r2SCAN gives potassium hydrogen phosphoramidate (KPO$_3$NH$_3$) (P2$_1$/c) a theoretical VBM–CBM gap of 5.39 eV.
r2SCAN predicts that RaGa$_2$As$_2$O$_7$ (R32) has a number of 4p electrons per arsenic atom in filled states of 1.7, an occupied As 4p band center relative to the valence band maximum of -3.37 eV, a number of 2p electrons per oxygen atom in filled states of 5.0 and an occupied O 2p band center relative to the valence band maximum of -2.61 eV.
r2SCAN+rVV10 predicts that Cs$_2$RbTbCl$_6$ (P2$_1$/c) has a formation energy per atom of -2.54 eV atom⁻¹.
r2SCAN+rVV10 gives SrInSnBi (Pmmm) an absorptive part of the interband relative permittivity at 0.5 eV of 84, an absorptive part of the interband relative permittivity at 0.75 eV of 55, an absorptive part of the interband relative permittivity at 1 eV of 48, an absorptive part of the interband relative permittivity at 1.25 eV of 34, an absorptive part of the interband relative permittivity at 1.5 eV of 27 and an absorptive part of the interband relative permittivity at 2 eV of 19.
r2SCAN predicts that AgIrS$_2$ (R-3m) has a m$_e$* (∥ ab) of 0.36 m₀ and an electron effective mass along the c axis of 0.31 m₀.
r2SCAN+U gives Li$_2$CoGaF$_8$ (Cmmm) a number of 3d electrons per cobalt atom in filled states of 6.6, an occupied Co 3d band center relative to the valence band maximum of -4.17 eV, a number of 4s electrons per gallium atom in filled states of 0.4, an occupied Ga 4s band center relative to the valence band maximum of -5.24 eV, a number of 4p electrons per gallium atom in filled states of 0.5 and an occupied Ga 4p band center relative to the valence band maximum of -3.26 eV.
r2SCAN predicts that La$_3$BeTiS$_7$ (P6$_3$) has a minimum Be–S interatomic distance of 2.08 angstrom, a minimum Ti–S interatomic distance of 2.49 angstrom and a minimum La–S interatomic distance of 2.79 angstrom.
r2SCAN+rVV10 predicts that 1T-zirconium(IV) selenide has an elastic shear modulus of 24.0 GPa, a Young's modulus E of 58.5 GPa, a negative ratio of transverse to axial strain of 0.22, a ρ of 5.38 g/cc, a bulk modulus of 28.8 GPa and an elastic anisotropy index Aᵁ of 3.3. As measured, ZrSe2 (P-3m1) has a density of 5.48 g/cm³ (hexagonal).